Calculated properties

Task: estimate the LDA result for GaN (wurtzite), Ca content 16.7% and Ge content 16.7% of cation sites (0 GPa, Ga₃₂Ca₈Ge₈N₄₈ quasirandom supercell, single configuration) (remark: not checked against measurements).
Answer: ε_⊥(0) relative to c at fixed strain 10.96 and c-axis static dielectric constant, strain-clamped 11.92

Task: estimate the transition-state theory on ωB97M-V//r²SCAN+rVV10 result for the etch step (*Ge)Ge(OH)3 + H2O(g) → *GeH + Ge(OH)4(g) (H2O breaking the last Ge-Ge back bond; once the site has reacted with 2 H2O) on Si₀.₅Ge₀.₅(100)-(2×1) with its dimer atoms each bearing one H (1.22 nm² surface cell) (remark: r2SCAN+rVV10 missed its lab check on barriers; one random arrangement of the alloy).
Answer: log10(rate/s⁻¹) per free site, from the gas at 1 Torr and 25 °C -23.4, log10(rate/s⁻¹) per free site, from the gas at 1 Torr and 250 °C -12.7, log10(rate/s⁻¹) per free site, from the gas at 1 Torr and 600 °C -6.9, log10 of the rate constant (s⁻¹) from the adsorbed state at 25 °C -19.6, log10 of the rate constant (s⁻¹) from the adsorbed state at 250 °C -6.2 and log10 of the rate constant (s⁻¹) from the adsorbed state at 600 °C 0.8

Q: What does rev-vdW-DF2 give for Ag-for-Mo substitution in a freestanding 2H-phase MoS₂ monolayer (remark: such values missed their lab check)?
A: The (0/+) charge transition level above the VBM is 0.29 eV, the (0/+) charge transition level below the CBM is 1.44 eV, the ε(+1/0) vs. vacuum is -5.87 eV, the (-/0) charge transition level above the VBM is 1.39 eV, the (-/0) charge transition level below the CBM is 0.34 eV and the ε(0/-1) vs. vacuum is -4.77 eV.

Q: What does optB88-vdW//rev-vdW-DF2 give for SiI₃OCH(CH₃)₂ adsorbed on the (131) surface of C54-phase TiSi₂ with mixed Si/Ti termination (lattice parameters a < b < c) (remark: the same calculation in rev-vdW-DF2 missed its lab check on binding energies; an adsorbate has partly split; some starts fell apart, so it may be short-lived)?
A: The harmonic ΔG_ads at 200 °C, 10 Pa is -1.54 eV, the harmonic ΔG_ads at 300 °C, 10 Pa is -1.25 eV and the harmonic ΔG_ads at 400 °C, 10 Pa is -0.96 eV.

Q: What does rev-vdW-DF2 give for NbBr₅ surface species on a NbSi₂(10-12) slab with silicon termination (remark: this method missed its lab check on binding energies; some starts fell apart, so it may be short-lived)?
A: The harmonic ΔG_ads at 200 °C, 10 Pa is -1.45 eV, the harmonic ΔG_ads at 300 °C, 10 Pa is -1.17 eV and the harmonic ΔG_ads at 400 °C, 10 Pa is -0.88 eV.

Task: estimate the rev-vdW-DF2 result for CH₃C(C)C(CC)CHCHCC* → CCCHCHCCC* + CH₃CC* on Ru(0001) (remark: not checked against measurements).
Answer: reaction energy with each species adsorbed separately 0.01 eV

Task: estimate the r²SCAN on PBEsol geometries result for a random distribution of Si on the W sublattice of CW in P-6m2, hexagonal (24% of W sites, equivalent to 11.8 per 100 total lattice sites) (remark: some light atoms bonded to each other).
Answer: density of states at the Fermi level 0.21 states/(eV atom)

Q: What does HSE06 (relaxed in HSE06) give for oxygen vacancy (V_O) in low-density amorphous InGaZnO₄ (ρ = 5.53 g/cm³) (model 8 (168 atoms/cell), Fermi level at E_C, reservoir ½O₂) (remark: a learned potential made the glass; not checked against measurements)?
A: The combined formation (lowest) and long-range migration energy, E_f + E_b, in the +2 charge state is 4.13 eV.

Task: estimate the harmonic transition-state theory on r²SCAN+rVV10//rev-vdW-DF2 result for *CH₃CHC → *CH₂CHC + *H over Ir(211) (remark: the same calculation in rev-vdW-DF2 missed its lab check on barriers).
Answer: log10(k_f/s⁻¹) at 200 °C 9.6, log10(k_f/s⁻¹) at 300 °C 10.1, log10(k_f/s⁻¹) at 400 °C 10.4 and log10 of the reverse rate constant in s⁻¹ at 300 °C, per site at unit coverages 3.4

Task: estimate the HISS result for substitutional Br on the O site (Br_O) in baddeleyite-type HfO₂ (3-fold Hf-coordinated O site, mean distance 2.08 Å, total magnetic moment 0 μB for q = +3 and 1 μB for q = +2) (remark: it has rearranged away from the named sites; a lower electronic state was found; one charge is never the lowest (negative U); such values missed their lab check).
Answer: free-to-bound emission linewidth at 0 K (electron capture in charge state +3) 0.73 eV

Task: estimate the HSE06 ΔSCF on r²SCAN geometries result for a Ga atom (with a share of the trapped electrons; neighbours O at 1.86, 1.87 and 1.87 Å; nearest metal Ga at 2.58 Å; 1.6 Å from the defect) at an O vacancy (charge 0; the missing O was bonded to 2 Ga and 1 Zn; nearest metals Ga at 1.5 Å, Ga at 1.6 Å, Zn at 2.1 Å, Zn at 3.4 Å and Ga at 3.5 Å) in a-In–Ga–Zn–O with cation ratio In:Ga:Zn = 1:2:1 (remark: not checked against measurements; a learned potential made the glass).
Answer: Ga 2p core-level binding energy shift relative to the Ga average in the defect-free film -0.45 eV

Task: estimate the PBE0-D3(BJ)//ωB97X-D3(BJ) result for the reactant-complex minimum on the gas-phase potential energy surface for the protolysis ScCl₃ + HN(CH₃)₂ → Sc(N(CH₃)₂)Cl₂ + HCl (multiplicity = 1) (remark: not checked against measurements).
Answer: ΔH_298 with respect to the isolated reactants -173.7 kJ mol⁻¹